Simulation summary

HSE predicts that indium replacing zirconium (InZr) in monoclinic O$_{2}$Zr (space group P2$_{1}$/c) (charge +1, spin 1, about C1 symmetry, nucleus: Zr with 7 O at 2.08 to 2.21 Å, 3.75 Å from the atom with the most spin) (remark: a lower, rearranged state exists; the isotropic part lacks core polarization) has an axial ⁹¹Zr hyperfine coupling b (A∥ = a + 2b) of -0.28 MHz. PBEsol on HSE06 geometries gives lanthanum replacing hafnium next to scandium replacing hafnium (LaHf–ScHf) in HfO$_{4}$Zr (space group Pc) (polar orthorhombic phase, Hf and Zr in alternate (001) planes, charge -1, spin 1/2, about C1 symmetry, nucleus: Zr with 7 O at 2.02 to 2.29 Å, 2.09 Å from the atom with the most spin) (remark: this charge is never the stable one; the isotropic part lacks core polarization) an axial ⁹¹Zr hyperfine coupling b (A∥ = a + 2b) of 0.50 MHz. PBEsol on HSE06 geometries predicts that Ge on Si's site next to Zr on Si's site in alpha-quartz SiO2 (space group P3221) (charge -1, spin 1/2, about C1 symmetry, nucleus: Zr with 5 O at 1.92 to 2.57 Å, part of the defect, 3.15 Å from the atom with the most spin) (remark: a lower, rearranged state exists; the isotropic part lacks core polarization) has an axial ⁹¹Zr hyperfine coupling b (A∥ = a + 2b) of -0.37 MHz. DD-PBE0 on HSE06 geometries predicts that aluminum replacing silicon (AlSi) in zircon (O$_{4}$SiZr) (charge 0, spin 1/2, about Cs symmetry, nucleus: Zr with 8 O at 2.07 to 2.30 Å, 2.22 Å from the atom with the most spin) (remark: a lower, rearranged state exists; the isotropic part lacks core polarization) has an axial ⁹¹Zr hyperfine coupling b (A∥ = a + 2b) of 0.62 MHz. r2SCAN on HSE06 geometries gives zirconium replacing lanthanum next to an oxygen self-interstitial (Zr$_\text{La}$–O$_\text{i}$) in hexagonal La$_{2}$O$_{3}$ (space group P-3m1) (charge 0, spin 1/2, about Cs symmetry, nucleus: Zr with 5 O at 2.01 to 2.13 Å, part of the defect, 3.33 Å from the atom with the most spin) (remark: this charge is never the stable one; the isotropic part lacks core polarization; in a test radical the isotropic part was over 25% off the all-electron value) an axial ⁹¹Zr hyperfine coupling b (A∥ = a + 2b) of -2.33 MHz.